Computed values

the gas-phase reaction Fe(CO)4(NCMe) → Fe(CO)4 + MeCN (NCMe: acetonitrile) was studied in PBE0-D3(BJ), where its Fe-N distance to the leaving ligand in the reactant equals 1.922 Å, its total Wiberg-Mayer bond order to the leaving ligand equals 0.38, its relaxed force constant of the bond that breaks equals 173 N/m, its Bader charge on the leaving ligand in the reactant equals 0.02 e and its electronic dissociation energy to unrelaxed fragments equals 176 kJ/mol.